First-principles data

Crystal & Space group & System & Method & Remark & Result \\
\hline
a-InGaZnO$_4$ at a low density of 5.24 g/cm³ & - & O atom (neighbours Ga at 1.87 Å (which has 4 O), Zn at 1.90 Å (4 O), Zn at 1.91 Å (4 O)), quenched, defect-free, sample ID 4 & LAK ΔSCF on r2SCAN geometries & not checked against measurements; a learned potential made the glass & core-level O 1s binding-energy shift (relative to its element's mean in the defect-free film) 0.08 eV \\
(101) face of alpha-cristobalite SiO$_2$ carrying 4.9 hydroxyls per square nanometre as single silanols & - & O atom (in C7H11HfO2; bonded to C and Hf; accepting an H bond from O) of the adsorbed product of the step O-Hf(MeCp)2(OMe)* + H2O → O-Hf(MeCp)(OH)(OMe)* + MeCpH (earlier: Hf(MeCp)2Me(OMe) binds at O-H and loses Me as CH4), surface coverage 0.61 nm⁻² & HSE06 ΔSCF on r2SCAN+rVV10 geometries & not checked against measurements; the product may have lower forms & core-level O 1s binding-energy shift (relative to O bonded to C and Hf in gaseous Hf(MeCp)2Me(OMe)) 0.90 eV \\
4H-silicon carbide & - & complex formed by an O interstitial and an O interstitial (O$_{\mathrm{i}}$–O$_{\mathrm{i}}$), 4H polytype, charge -2, atom: O with 4 Si at 1.77 to 1.88 Å and 1 O at 2.30 Å, part of the defect & PBEsol ΔSCF on r2SCAN geometries & such values missed their lab check & core-level O 1s binding-energy shift (relative to O on C's site at charge +2) -4.22 eV \\
Ir(111), with a quarter layer of O in fcc hollows (2×2) & - & O atom (bonded to C and Al, and to Ir of the surface) of intact adsorbed AlMe2(OiPr), coverage 0.98 per nm² & RPBE ΔSCF on r2SCAN+rVV10 geometries & not checked against measurements; at best metastable, as a reacted form is lower & core-level O 1s binding-energy shift (relative to O bonded to C and Al in gaseous AlMe2(OiPr), after adding the adsorbate-free surface's work function) -0.60 eV \\
all-amorphous Al$_2$O$_3$-on-SiO$_2$ stack & - & O atom (bonded to 1 H at 0.98 Å and 2 Al at 1.80 to 1.81 Å; bonded to the added H; 0.5 Å into the amorphous SiO2 from the interface) at interstitial H (charge +1; 1.5 Å into the amorphous SiO2 from the interface) in a stack & PBEsol ΔSCF on HSE06 geometries & atoms' shifts narrowly missed their lab check; one small model of the interface; includes a wider rearrangement of the stack; includes this model's interface dipole & core-level O 1s binding-energy shift (relative to the mean line inside the amorphous Al2O3 without the defect) 2.51 eV; initial-state part of the O 1s shift (relative to the mean line inside the amorphous Al2O3 without the defect) 1.83 eV; final-state (screening) part of the O 1s shift (relative to the mean line inside the amorphous Al2O3 without the defect) 0.68 eV \\
hydroxylated ($\bar{1}$11) face of monoclinic-phase HfO$_2$ bearing 2.3 terminal and 2.3 bridging OH groups per square nanometer & - & O atom (in C5MoO5; bonded to C; O-C 1.15 Å) of the adsorbed product of the step Mo(CO)6 → Mo(CO)5* + CO, surface coverage 0.76 nm⁻² & PBEsol ΔSCF on r2SCAN+rVV10 geometries & not checked against measurements; the product may have lower forms & core-level O 1s binding-energy shift (relative to O bonded to C in gaseous hexacarbonylmolybdenum) -2.01 eV \\
Si2N2O & Cmc21 & C on N's site, charge -1, atom: O with 2 Si at 1.60 to 1.65 Å, 2.8 Å from the defect & r2SCAN ΔSCF & such values missed their lab check & core-level O 1s binding-energy shift (relative to the perfect crystal) -1.00 eV; initial-state part of the O 1s shift (relative to the perfect crystal) -0.94 eV; final-state (screening) part of the O 1s shift (relative to the perfect crystal) -0.06 eV \\
a-InGaZnO (In:Ga:Zn = 4:1:1) & - & O atom (of a hydroxyl; neighbours In at 2.18 Å (which has 6 O), In at 2.18 Å (6 O), In at 2.27 Å (6 O); H at 0.980 Å; 0.98 Å from the defect) at interstitial H (charge -1; as a hydroxyl; nearest metals Zn at 2.3 Å, In at 2.5 Å, In at 2.6 Å, In at 2.6 Å and In at 2.8 Å) & r2SCAN ΔSCF & a learned potential made the glass; it may ionize in a larger cell; metals trap two of the electrons, and in HSE06 such forms are almost never as stable as charge +1; without the cell's charged background, about 0.2 eV higher per unit of positive charge & core-level O 1s binding-energy shift (relative to its element's mean in the defect-free film) 1.51 eV \\
amorphous Ga-Zn-O with Ga:Zn = 1:5 & - & O atom (of a hydroxyl; neighbours Zn at 1.98 Å (which has 4 O), Zn at 2.04 Å (4 O); H at 0.968 Å; 0.97 Å from the defect) at an O vacancy holding two H (charge +2; as one H on metal and a hydroxyl; the missing O was bonded to 2 Ga and 1 Zn; nearest metals Ga at 1.4 Å, Zn at 1.9 Å, Ga at 2.3 Å, Zn at 3.6 Å and Zn at 3.6 Å) & HSE06 ΔSCF on r2SCAN geometries & a learned potential made the glass; includes a lasting rearrangement of the glass; without the cell's charged background, about 0.2 eV higher per unit of positive charge & core-level O 1s binding-energy shift (relative to its element's mean in the defect-free film) 1.12 eV \\
all-amorphous Al$_2$O$_3$-on-In$_3$GaZn$_2$O$_8$ stack & - & O atom (bonded to 1 H at 0.98 Å, 1 Zn at 2.13 Å and 2 In at 2.20 to 2.32 Å; bonded to the added H; 7.3 Å into the amorphous In3GaZn2O8 from the interface) at an O vacancy with added 2 H (charge +4; 5.7 Å into the amorphous In3GaZn2O8 from the interface) in a stack & r2SCAN ΔSCF on HSE06 geometries & atoms' shifts narrowly missed their lab check; one small model of the interface; includes a wider rearrangement of the stack; the passivant doesn't stay bonded at the defect; the defect has rebonded away from its first site & core-level O 1s binding-energy shift (relative to the same atom without the defect) 3.10 eV \\
O(2×1)/Mo(110) with threefold-hollow adsorption at θ_O = 0.5 & - & O atom (bonded to C, and to 2 Mo of the surface) of intact adsorbed CO2, surface coverage 0.89 nm⁻² & RPBE ΔSCF on r2SCAN+rVV10 geometries & not checked against measurements & core-level O 1s binding-energy shift (relative to O bonded to C in gaseous CO2, after adding the adsorbate-free surface's work function) -5.18 eV \\